Calculated properties

Gallium on an aluminum site at a coherent twin boundary (CTB) on (111) in Al (space group Fm-3m, No. 225) was studied in r²SCAN (VASP), where its relaxation volume (far from the fault) equals 0.8 Å³. Ba3Bi4Li4 (space group Immm, No. 71) (r2SCAN structure, axes a < b < c) was studied in LAK + Boltzmann transport with a constant mean free path (remark: the same calculation in r2SCAN missed its lab check; without dispersion, so weakly bound layers or chains may lie too far apart; so anisotropic that a polycrystal's value can lie far from the mean), where its apparent carrier density from the size of the mean Hall coefficient at 295 K equals 0.0532 ×10²² cm⁻³ and its Hall mobility at 295 K per nm of mean free path equals 10.1 cm²/(V s). The reaction CH3O3S* → CH3O2S* + O* at a full inhibitor layer of methanesulfonic acid (bound by MeSO3H → CH3SO3* + ½ H2; 6.1 per nm²) on bare W(110) (1.48 nm² cell) was studied in transition-state theory on r²SCAN+rVV10 (remark: this method missed its lab check on layers' densities and losses), where its Arrhenius activation energy of the forward reaction (250 °C) equals 1.49 eV, its log10 of the prefactor of the forward reaction in s⁻¹ (250 °C) equals 13.6 and its log10 of the rate constant of the forward reaction in s⁻¹ (250 °C) equals -0.7. Within HSE06 on r²SCAN+rVV10 geometries, wurtzite Al0.75Sc0.25N with Ga on 16.7% of the cation sites (stress-free, one quasi-random Al28Sc12Ga8N48 cell) (remark: this method missed its lab check) is found to have a theoretical band gap (counting any defect levels) of 4.8 eV. Within r²SCAN+rVV10, AlMe2Cl on the clean, unpassivated GaAs(110) surface (coverage 0.74 per nm², intact) is found to have a deformation energy of the surface of 0.32 eV, a deformation energy of the adsorbate of 0.72 eV, an interaction energy of the deformed adsorbate and surface of -2.64 eV and a nonlocal dispersion term of the adsorption energy of -0.36 eV. The reaction O-[C4H12NSi]* + AlMe2(OiPr) → O-AlMe(OiPr)* + [C4H12NSi]Me (AlMe2(OiPr) = isopropoxodimethylaluminium) at a full inhibitor layer of bis(dimethylamino)dimethylsilane (bound by SiMe2(NMe2)2 + H* → SiC4H12N* + C2H7N; 1.8 per nm²) on amorphous Al2O3 film surface with an areal OH density of 7.2/nm² (1.11 nm² cell, gas at 10 Pa) was studied in transition-state theory on ωB97M-V//r²SCAN+rVV10 (remark: not checked against measurements; one patch of a glass that a learned potential made; the slab has a lower form; with estimated vibrations), where its log10 of the net rate per site in s⁻¹, ignoring competing reactions (150 °C) equals -18.4, its log10 of the net rate per site in s⁻¹, ignoring competing reactions (250 °C) equals -12.4 and its log10 of the net rate per site in s⁻¹, ignoring competing reactions (350 °C) equals -9.7. An O atom (bonded to 1 In and 3 Zn; 2.88 Å from the defect) at an O vacancy holding one H (charge -1; as H on metal; the missing O was bonded to 1 Ga and 2 Zn; nearest metals Zn at 1.9 Å, Ga at 2.0 Å, Zn at 2.1 Å, Ga at 2.6 Å and Zn at 2.9 Å) in amorphous form of InGaZnO4 was studied in LAK on r²SCAN geometries (remark: such values missed their lab check; a learned potential made the glass; metals trap two of the electrons, and in HSE06 such forms are almost never as stable as charge +1; includes a lasting rearrangement of the glass), where its quadrupole coupling C_Q of ¹⁷O equals -2.03 MHz. An O atom (bonded to 3 In and 1 Zn; 3.43 Å from the defect) at an O vacancy holding one H (charge +1; as H on metal; the missing O was bonded to 2 In and 1 Zn; nearest metals In at 2.0 Å, Zn at 2.1 Å, In at 2.1 Å, Ga at 3.5 Å and In at 3.5 Å) in amorphous In-Ga-Zn oxide (In:Ga:Zn = 4:2:3) was studied in r²SCAN (remark: such values missed their lab check; a learned potential made the glass), where its quadrupole coupling C_Q of ¹⁷O equals 2.31 MHz and its field-gradient asymmetry η equals 0.82. The reaction O-H* + Ru(cymene)(chd) → O-Ru(cymene)(chd·H)* (Ru(cymene)(chd) = (1,3-cyclohexadiene)(p-cymene)ruthenium) at a full inhibitor layer of (dimethylamino)trimethylsilane (bound by SiMe3(NMe2) + H* → SiC3H9* + C2H7N; 0.7 per nm²) on methylated a-SiO2 slab modeling SiOCH, bearing 2.8 Si-CH3 groups and 1.4 OH groups per nm² (1.45 nm² cell) was studied in rev-vdW-DF2//r²SCAN+rVV10 (remark: not checked against measurements; from a constrained structure, not a true saddle; one patch of a glass that a learned potential made; the slab may have a lower form), where its transition-state energy (relative to the separated reactants) equals 0.95 eV, its activation barrier (from the adsorbed state) equals 1.69 eV and its shift of the transition-state energy by the inhibitor (inhibited less uninhibited surface, each at its best site) equals 0.83 eV. Within r²SCAN ΔSCF on r²SCAN+rVV10 geometries, a C atom (bonded to 3 H and Si; one of 3 alike) of intact adsorbed SiMe3(OMe) on bare Ru(0001) (coverage 0.99 per nm²) (remark: its lab check passed, but had no case like this; the hole is probably overscreened in this small cell; a charge-transfer final state, so the main line may lie higher) is found to have a core-level C 1s binding energy (from the Fermi level, calibrated to one measured line) of 285.16 eV. The reaction O-[C3H9Si]* + MoCl5 → O-MoCl4* + [C3H9Si]Cl at a full inhibitor layer of (dimethylamino)trimethylsilane (bound by SiMe3(NMe2) + H* → SiC3H9* + C2H7N; 3.9 per nm²) on amorphous Ta2O5 film surface with an areal OH density of 4.7/nm² (1.27 nm² cell, gas at 10 Pa) was studied in transition-state theory on rev-vdW-DF2//r²SCAN+rVV10 (remark: not checked against measurements; a higher saddle may lie on the way; an unconfirmed saddle; one patch of a glass that a learned potential made; other bonds change too; the slab has a lower form; with estimated vibrations), where its Arrhenius activation energy of the reaction from the adsorbed state (400 °C) equals 2.99 eV, its log10 of the rate constant of the reaction from the adsorbed state in s⁻¹ (400 °C) equals -9.6, its log10 of the reverse rate constant in s⁻¹ (400 °C) equals 6.8 and its log10 of the reaction probability per collision (400 °C) equals -23.6. a single F-for-Si substitution 5.0 Å under the mixed Si–Ti termination of TiSi(210) (axes b < c < a, F relaxes off the site) was studied in r²SCAN+rVV10 on rescaled rev-vdW-DF2 geometries (remark: the same calculation in rev-vdW-DF2 missed its lab check on pure metals), where its substitution energy (F taken from gaseous HF minus ½ H2, Si returned to solid Si) equals 1.38 eV. the reaction AlF2I* → AlFI* + F* on Al-terminated γ-TiAl(110) was studied in optB88-vdW//rev-vdW-DF2 (remark: the same calculation in rev-vdW-DF2 missed its lab check), where its activation barrier from the adsorbed reactant equals 0.66 eV and its energy of the transition state relative to the gas-phase reactant equals -1.65 eV. TaI⁻ formation by electron attachment to gas-phase TaOI with loss of a neutral oxygen atom was studied in CCSD(T)//ωB97X-D3(BJ) (remark: not checked against measurements; a ground state's spin is unsure), where its thermochemical threshold energy at 0 K equals 6.51 eV. Within HSE06, H at the O position in sinoite (N2OSi2) (remark: the carriers may be the host's own; the host's gap may be too narrow; this method missed its lab check) is found to have a transition level above valence band (+1/-1) of 3.75 eV and a transition level below conduction band (+1/-1) of 2.85 eV. TaN (space group P-6m2) (WC-type structure, under a constant hydrostatic tension of 2 GPa, in tension along [0001], other stresses relaxed, stress and strain counted from the hydrostatic state) was studied in r²SCAN (remark: past the first instability in r2SCAN), where its true tensile stress (at 32.5% tensile strain) equals 118.2 GPa, its true tensile stress (at 35% tensile strain) equals 116.8 GPa and its true tensile stress (at 37.5% tensile strain) equals 113.9 GPa. Within r²SCAN+rVV10, the ligand transfer O* + SF4 → O-SF3* + F*, which hands F to a top W atom (originally bonded to 5 O) on clean monoclinic WO3(001) surface (1.08 nm² cell) is found to have a Bader charge of the reacting W atom at the transition state of 3.21 e, a Bader charge of the reacting O atom at the transition state of -0.91 e, a Bader charge of the reacting S atom at the transition state of 2.48 e and a Bader charge of the reacting F atom at the transition state of -0.67 e. Within optB88-vdW//r²SCAN+rVV10, the reaction [C2H3O2]* + Hf(NEtMe)4 → NEtMe* + [C2H3O2]Hf(NEtMe)3 (Hf(NEtMe)4 = tetrakis(ethylmethylamido)hafnium) at a full inhibitor layer of acetic acid (bound by AcOH + NH2* → C2H3O2* + NH3; 4.3 per nm²) on a-Si3N4 slab terminated by NH2 (4.3 nm⁻²) and NH (4.3 nm⁻²) (1.16 nm² cell) (remark: not checked against measurements; crowded by its periodic images; from a constrained structure, not a true saddle; its edge-sharing tetrahedra may be unusually reactive; one patch of a glass that a learned potential made; the slab has a lower form) is found to have an activation barrier (from the adsorbed state) of 2.69 eV. Within r²SCAN+rVV10, the reaction HfCp2Cl2 → C10H9Cl2Hf* + H* (by C-H scission; HfCp2Cl2 = dichlorobis(cyclopentadienyl)hafnium) on pristine Pt(111) (1.07 nm² cell) (remark: not checked against measurements; its electronic state is in doubt) is found to have a reaction energy (from the separated reactants to the adsorbed products, with the surface annealed) of -1.92 eV. Within PBEsol on r²SCAN geometries, Co at the vanadium position in NV (space group P-6m2, No. 187) (remark: not checked against measurements) is found to have a solution energy (against bulk Co and bulk V) of 3.48 eV. Within r²SCAN+rVV10, Lu-doped tetragonal (P42/nmc) Hf0.5Zr0.5O2 with Lu on 6.25% of cation sites and compensating vacancies on 1.56% of O sites (clamped to the polar phase's (001) plane at 0% biaxial strain, in its own lowest orientation, one quasi-random Hf15Zr15Lu2O63 cell) (remark: the tetragonal cell is distorted, and is tetragonal only on average) is found to have a mean Born effective charge of Lu of 3.92 e, a mean Born effective charge of Hf of 5.23 e, a mean Born effective charge of Zr of 5.34 e and a mean Born effective charge of O of -2.64 e. Within ωB97X-D3(BJ), gaseous TiCl(OH)3⁺ (doublet, cation of: chlorotrihydroxotitanium) is found to have a largest O-Ti-O angle of 117 degrees. A Zn atom (bonded to 4 O; 4.00 Å from the defect) at an O vacancy (charge 0; the missing O was bonded to 1 Ga and 3 Zn; nearest metals Zn at 1.3 Å, Zn at 1.6 Å, Zn at 1.8 Å, Ga at 2.3 Å and Zn at 3.3 Å) in amorphous ternary oxide containing gallium and zinc in a mole ratio of 1 to 5 was studied in r²SCAN (remark: not checked against measurements; a learned potential made the glass; with the core hole its sign may differ), where its initial-state Zn 1s binding-energy shift (relative to its element's mean in the defect-free film) equals -0.11 eV and its initial-state Zn 1s binding-energy shift (relative to the same atom without the defect) equals 0.14 eV. Within rev-vdW-DF2, crystalline SbCl5 (molecular crystal, space group C2221) is found to have a mean Sb-Cl bond length of 2.353 Å, a shortest intermolecular Cl-Cl contact of 3.22 Å and a shortest intermolecular Sb-Cl contact of 4.35 Å.